First-principles data

The oxygen-hydrogen pair (O_As–H_i) in gallium monoarsenide (GaAs) (net magnetization 1 μB (q = +1), 0 μB (q = 0), metastable geometry for q = 0) was studied in DD-r2SCAN (remark: one charge is never the lowest (negative U); it has rearranged away from the named sites; from an extrapolated curve; such values missed their lab check), where its reorganisation energy λ for q = +1, starting at the q = 0 equilibrium geometry equals 0.86 eV.

Within DD-r2SCAN, Ge on Si's site next to interstitial Cu in diamond cubic Si (space group Fd-3m) (net spin 0 μB at charge +1 and 1 μB at charge 0) (remark: such values missed their lab check) is found to have a reorganisation energy λ for q = +1, starting at the q = 0 equilibrium geometry of 0.01 eV, a dimensionless Huang–Rhys coupling constant S for the defect relaxing in charge state +1 from its charge 0 geometry of 0.28, an effective vibrational energy ħΩ of the charge +1 state along the +1/0 configuration coordinate of 35 meV, a reorganisation energy λ for q = 0, starting at the q = +1 equilibrium geometry of 0.01 eV, a dimensionless Huang–Rhys coupling constant S for the defect relaxing in charge state 0 from its charge +1 geometry of 0.27 and an effective vibrational energy ħΩ of the charge 0 state along the +1/0 configuration coordinate of 34 meV.

Within HISS, zinc-site chromium (Cr_Zn) in zinc monoselenide (ZnSe) (overall spin moment 3 μB when the defect charge is +1, 4 μB when it is 0) (remark: such values missed their lab check) is found to have a reorganisation energy λ for q = +1, starting at the q = 0 equilibrium geometry of 0.37 eV, a dimensionless Huang–Rhys coupling constant S for the defect relaxing in charge state +1 from its charge 0 geometry of 22, an effective vibrational energy ħΩ of the charge +1 state along the +1/0 configuration coordinate of 16 meV, a reorganisation energy λ for q = 0, starting at the q = +1 equilibrium geometry of 0.40 eV, a dimensionless Huang–Rhys coupling constant S for the defect relaxing in charge state 0 from its charge +1 geometry of 23 and an effective vibrational energy ħΩ of the charge 0 state along the +1/0 configuration coordinate of 16 meV.

Within DFT-r2SCAN, the calcium-vacancy pair (Ca_Al–Vac_Al) in aluminium nitride (AlN) (overall spin moment 0 μB when the defect charge is 0, 1 μB when it is -1) (remark: a lower electronic state was found; the spin is unsure; such values missed their lab check) is found to have a reorganisation energy λ for q = 0, starting at the q = -1 equilibrium geometry of 0.81 eV, a dimensionless Huang–Rhys coupling constant S for the defect relaxing in charge state 0 from its charge -1 geometry of 13, an effective vibrational energy ħΩ of the charge 0 state along the 0/-1 configuration coordinate of 56 meV, a reorganisation energy λ for q = -1, starting at the q = 0 equilibrium geometry of 1.05 eV, a dimensionless Huang–Rhys coupling constant S for the defect relaxing in charge state -1 from its charge 0 geometry of 18 and an effective vibrational energy ħΩ of the charge -1 state along the 0/-1 configuration coordinate of 52 meV.

Within HISS, a phosphorus-vacancy complex (P_Ge–Vac_Ge) in germanium (Ge) (overall spin moment 1 μB when the defect charge is 0, 0 μB when it is -1) (remark: the spin is unsure; a lower electronic state was found; such values missed their lab check) is found to have a reorganisation energy λ for q = 0, starting at the q = -1 equilibrium geometry of 0.20 eV, a dimensionless Huang–Rhys coupling constant S for the defect relaxing in charge state 0 from its charge -1 geometry of 17, an effective vibrational energy ħΩ of the charge 0 state along the 0/-1 configuration coordinate of 12 meV, a reorganisation energy λ for q = -1, starting at the q = 0 equilibrium geometry of 0.24 eV, a dimensionless Huang–Rhys coupling constant S for the defect relaxing in charge state -1 from its charge 0 geometry of 17 and an effective vibrational energy ħΩ of the charge -1 state along the 0/-1 configuration coordinate of 14 meV.

Gallium-site nickel (Ni_Ga) in gallium monophosphide (GaP) (overall spin moment 2 μB when the defect charge is -1, 1 μB when it is -2) was studied in HISS (remark: such values missed their lab check), where its reorganisation energy λ for q = -1, starting at the q = -2 equilibrium geometry equals 0.17 eV, its dimensionless Huang–Rhys coupling constant S for the defect relaxing in charge state -1 from its charge -2 geometry equals 7.8, its effective vibrational energy ħΩ of the charge -1 state along the -1/-2 configuration coordinate equals 20 meV, its reorganisation energy λ for q = -2, starting at the q = -1 equilibrium geometry equals 0.16 eV, its dimensionless Huang–Rhys coupling constant S for the defect relaxing in charge state -2 from its charge -1 geometry equals 7.3 and its effective vibrational energy ħΩ of the charge -2 state along the -1/-2 configuration coordinate equals 20 meV.